Calculated properties

DFT (r2SCAN) run on monoclinic Sr2CaWO6 finished: mean Bader basin volume (Sr) = 16.6 Å³, mean Bader basin volume (Ca) = 11.1 Å³, mean Bader basin volume (W) = 8.5 Å³, mean Bader basin volume (O) = 14.3 Å³
DFT (r2SCAN) run on YScZn2 (space group P4/mmm) finished: mean Bader basin volume (Y) = 16.6 Å³, mean Bader basin volume (Sc) = 13.3 Å³, mean Bader basin volume (Zn) = 26.3 Å³
DFT (r2SCAN) run on CdCrSnS4 (space group Imma) finished: mean Bader basin volume (Cd) = 21.1 Å³, mean Bader basin volume (Cr) = 10.1 Å³, mean Bader basin volume (Sn) = 17.1 Å³, mean Bader basin volume (S) = 25.7 Å³
r2SCAN+rVV10 run on CaInP (space group Pnma) finished: mean Bader basin volume (Ca) = 14.5 Å³, mean Bader basin volume (In) = 29.9 Å³, mean Bader basin volume (P) = 31.4 Å³
DFT (r2SCAN) run on Sr2NiPd3Ge4 (space group P-4m2) finished: mean Bader basin volume (Sr) = 18.0 Å³, mean Bader basin volume (Ni) = 16.0 Å³, mean Bader basin volume (Pd) = 21.5 Å³, mean Bader basin volume (Ge) = 19.1 Å³
r2SCAN+U run on CoTi(SO4)3 (space group Cc) finished: mean Bader basin volume (Co) = 9.4 Å³, mean Bader basin volume (Ti) = 6.9 Å³, mean Bader basin volume (S) = 3.4 Å³, mean Bader basin volume (O) = 15.6 Å³
DFT (r2SCAN) run on Na2Ra2UO2S4 (space group P-1) finished: mean Bader basin volume (Na) = 9.7 Å³, mean Bader basin volume (Ra) = 30.5 Å³, mean Bader basin volume (U) = 16.1 Å³, mean Bader basin volume (O) = 15.5 Å³, mean Bader basin volume (S) = 35.4 Å³
DFT (r2SCAN) run on Ba4RhPt (space group P2_1/c) finished: mean Bader basin volume (Ba) = 39.9 Å³, mean Bader basin volume (Rh) = 46.9 Å³, mean Bader basin volume (Pt) = 46.7 Å³
DFT (r2SCAN) run on CaY3Co (space group C2/m) finished: mean Bader basin volume (Ca) = 22.2 Å³, mean Bader basin volume (Y) = 33.0 Å³, mean Bader basin volume (Co) = 30.7 Å³
DFT (r2SCAN) run on Sc2V4Al3C3 (space group C2/c) finished: mean Bader basin volume (Sc) = 10.7 Å³, mean Bader basin volume (V) = 10.4 Å³, mean Bader basin volume (Al) = 19.8 Å³, mean Bader basin volume (C) = 12.2 Å³
DFT (r2SCAN) run on Hf2RhIrAs2 (space group Pm) finished: mean Bader basin volume (Hf) = 13.9 Å³, mean Bader basin volume (Rh) = 19.9 Å³, mean Bader basin volume (Ir) = 22.5 Å³, mean Bader basin volume (As) = 20.8 Å³
r2SCAN+rVV10 run on BaZn (space group P6_3/mmc) finished: mean Bader basin volume (Ba) = 48.3 Å³, mean Bader basin volume (Zn) = 29.6 Å³